Simulation summary

ZrPdAgIn (space group No. 216) / r²SCAN / computed band gap: 0.00 eV
CsCu4Se3 (space group No. 123) / r2SCAN+rVV10 / volume: 20.6 Å³ per atom
Pa2Rh6B (space group No. 164) / r²SCAN / net magnetic moment: 0.00 μB per atom
(10-11) NiAs-type RhBi surface, alt. termination / r²SCAN / surface energy: 1.07 J/m²
RbReNCl5 (space group No. 139) / r2SCAN+rVV10 / net magnetic moment: 0.00 μB per atom
TiBe4Al (space group No. 216) / r²SCAN / shear modulus: 29 GPa / Young's modulus: 80 GPa
YNiSb (space group P63mc) / PBE / formation energy: -0.88 eV per atom
LiMnTiCl6 (space group P312) / r2SCAN+U+rVV10 / net magnetic moment: 0.00 μB per atom
Mn3PbN (space group No. 221) / r²SCAN / density: 8.75 g/cm³ / energy above competing phases: 85 meV/atom / cohesive energy: 3.68 eV/atom / states at Fermi level: 0.44 per eV per atom
Li3CrV2O6 (space group No. 12) / r2SCAN+U / shear modulus: 82.8 GPa / Young's modulus: 206 GPa
Sc3MgH4 (space group No. 123) / PBE / formation energy: -0.51 eV per atom
Cs2ZnBrCl3 (space group No. 62) / an optimally tuned hybrid with spin-orbit coupling / computed band gap: 8.05 eV